Compound & Symmetry & Case & Theory & Result \\
\hline
PdPt2Al & #123 & - & HSE06 & average DOS within approximately ±0.2 eV of the Fermi level 0.521 states/eV per atom; mean carrier speed at the Fermi energy 5.835 10⁵ m/s \\
TaNbB3 & Amm2 & - & PBEsol & average DOS within approximately ±0.2 eV of the Fermi level 0.258 states/eV per atom \\
B19 MoRh & Pmma & +2.4% uniaxial strain along [100] & vdW-DF-cx & average DOS within approximately ±0.2 eV of the Fermi level 0.789 states/eV per atom; mean carrier speed at the Fermi energy 5.166 10⁵ m/s \\
CoIn & Pm-3m & - & MS2 & average DOS within approximately ±0.2 eV of the Fermi level 0.641 states/eV per atom; mean carrier speed at the Fermi energy 5.035 10⁵ m/s; degree of spin polarisation around E_F -35.52 %; largest single-site spin moment (m_max) 0.958 μB \\
Hf2Nb3Te4 & #8 & strained +3.6% in shear between [001] and [010] & r²SCAN+D3(BJ)-ATM & average DOS within approximately ±0.2 eV of the Fermi level 0.393 states/eV per atom \\
Ti2VSSe5 & #156 & - & LDA & average DOS within approximately ±0.2 eV of the Fermi level 0.405 states/eV per atom; degree of spin polarisation around E_F 32.04 %; largest single-site spin moment (m_max) 1.065 μB \\
PdAuIn & #107 & ε = -2.25% along [001], all other strain components zero & r²SCAN-L & average DOS within approximately ±0.2 eV of the Fermi level 0.356 states/eV per atom; mean carrier speed at the Fermi energy 10.51 10⁵ m/s; strain energy per atom 5.683 meV per atom; uniaxial stress (+ tensile, − compressive) -4.190 GPa \\
Hf2PdN & #63 & - & HSE06 & average DOS within approximately ±0.2 eV of the Fermi level 0.516 states/eV per atom \\
Mg2Ag3Cd3 & #187 & uniaxially strained by +1.6% along [1-100] & r²SCAN+rVV10 & average DOS within approximately ±0.2 eV of the Fermi level 0.299 states/eV per atom \\
Co2AgCu2In & #187 & - & AM05 & average DOS within approximately ±0.2 eV of the Fermi level 1.306 states/eV per atom; degree of spin polarisation around E_F -67.41 %; largest single-site spin moment (m_max) 1.610 μB \\
WSe2 & #166 & - & vdW-DF2 & average DOS within approximately ±0.2 eV of the Fermi level 0.419 states/eV per atom \\
CoAgSn6 & #148 & - & optPBE-vdW & average DOS within approximately ±0.2 eV of the Fermi level 0.518 states/eV per atom \\